DFT results

Mg3Zn3TeS2Se3 in P31m by GLLB-SC => average electron effective mass 0.17 m_0
HfZr2TiO8 in C222, (001)-plane biaxial strain: +3%, cell clamped out of plane by DFT (PBEsol) => average electron effective mass 0.96 m_0
ScGaAl2N4 in P3m1 by DFT (PBE) => average electron effective mass 0.26 m_0
SrCaPbTiO6 in I-4, ε_biax = -2.25% in the (001) plane by DFT (PBEsol) => average electron effective mass 0.43 m_0
Cs4RhCuC4 in P-3m1, +4.5% biaxial strain in the (11-20) plane by vdW-DF (remark: doubtful) => average electron effective mass 0.65 m_0
Cd4CCl4 in I4/mmm by r2SCAN meta-GGA => average electron effective mass 0.16 m_0
ordered Hf0.5Zr0.5O2 in Pmmn, ε_biax = -2% in the (001) plane by GLLB-SC => average electron effective mass 1.22 m_0
Pb3Sn2S4Se in Cm by r2SCAN meta-GGA => average electron effective mass 0.13 m_0
InGa2N3 in Cm, -2% biaxial strain in the (100) plane by DFT (PBE) => average electron effective mass 0.09 m_0
M'-type yttrium tantalate, ε_biax = -2.4% in the (001) plane by DFT (PBE) => average electron effective mass 1.86 m_0
scandium aluminate in Cm by DFT (PBE) => average electron effective mass 2.14 m_0
calcium chromate in I41/amd by mBJ => average electron effective mass 2.31 m_0